Calculated properties

We ran LAK on r²SCAN geometries on a Ga atom (bonded to 4 O; 3.73 Å from the defect) at an O vacancy holding one H (charge +1; as H on metal; the missing O was bonded to 2 Ga and 1 Zn; nearest metals Ga at 1.8 Å, Zn at 2.1 Å, Ga at 2.7 Å, Ga at 3.6 Å and Ga at 3.6 Å) in amorphous Ga-Zn mixed oxide with a molar Ga-to-Zn ratio of 2:1 (remark: such values missed their lab check; a learned potential made the glass) and found that its ⁷¹Ga C_Q is 20.4 MHz. We ran r2SCAN meta-GGA on a Ga atom (bonded to 5 O; 2.81 Å from the defect) at interstitial H (charge +1; as a hydroxyl; nearest metals Ga at 2.4 Å, Ga at 2.5 Å, Ga at 2.6 Å, In at 2.8 Å and Ga at 2.8 Å) in amorphous In-Ga mixed oxide with a molar In-to-Ga ratio of 1:5 (remark: such values missed their lab check; a learned potential made the glass) and found that its ⁷¹Ga C_Q is -14.2 MHz and its electric-field-gradient (EFG) asymmetry η is 0.80.